{"formula": "zinc-blende GaAs", "sg": "F-43m", "case": "Ga on As's site next to Te on As's site, charge 0, spin 1/2, about Cs symmetry, nucleus: As with 4 Ga at 2.43 to 2.49 Å, 3.96 Å from the atom with the most spin, mean of 2 alike", "xc": "PBEsol on HSE06 geometries", "remark": "the isotropic part lacks core polarization; in a test radical the isotropic part was over 25% off the all-electron value", "isotropic ⁷⁵As hyperfine coupling a [MHz]": 25.6, "axial ⁷⁵As hyperfine coupling b (A∥ = a + 2b) [MHz]": 10.3}